Simulation summary

PBEsol + a wind-force scattering model predicts that the Ga solute–vacancy exchange jump into a neighboring Ru site of ruthenium in #194 (jump vector (0.33, 0.67, 0.5) in fractional coordinates, jump length 2.64 Å) (remark: the same calculation in r2SCAN missed its lab check; its sign is often wrong in transition metals) has an electron-wind coefficient K = Z*_wind ρ for current along the jump (negative for a push along the electron flow) of 68 μΩ·cm.

r2SCAN + a wind-force scattering model predicts that the Pt solute–vacancy exchange jump into a neighboring W site of tungsten in #229 (jump vector (0.5, 0.5, 0.5) in fractional coordinates, jump length 2.74 Å) (remark: this method missed its lab check; its sign is often wrong in transition metals) has an electron-wind coefficient K = Z*_wind ρ for current along the jump (negative for a push along the electron flow) of -335 μΩ·cm.

RPBE + a wind-force scattering model gives the Ge solute–vacancy exchange jump into a neighboring Rh site of rhodium in #225 (jump vector (0, 0.5, 0.5) in fractional coordinates, jump length 2.69 Å) (remark: the same calculation in r2SCAN missed its lab check; its sign is often wrong in transition metals) an electron-wind coefficient K = Z*_wind ρ for current along the jump (negative for a push along the electron flow) of 58 μΩ·cm.

r2SCAN + a wind-force scattering model gives the Mn solute–vacancy exchange jump into a neighboring Ta site of tantalum in #229 (jump vector (0.5, 0.5, 0.5) in fractional coordinates, jump length 2.86 Å) (remark: this method missed its lab check; its sign is often wrong in transition metals) an electron-wind coefficient K = Z*_wind ρ for current along the jump (negative for a push along the electron flow) of 58 μΩ·cm.